Computed values

Crystal, Case, Method, Remark, NQCC C_Q for ²H [MHz], Electric field gradient asymmetry parameter
a-InGaZnO4 (cooling rate 270 K/ps), "H atom (of a hydroxyl; nearest O at 0.975 and 2.21 Å; its O has Zn at 2.08 Å (which has 5 O), Zn at 2.11 Å (4 O), In at 2.19 Å (5 O)) at interstitial H (charge +1; as a hydroxyl; nearest metals Zn at 2.5 Å, Zn at 2.5 Å, In at 2.7 Å, Ga at 3.0 Å and Ga at 3.0 Å)", r2SCAN meta-GGA, "such values missed their lab check, which had only other elements; a learned potential made the glass", 0.269, 0.04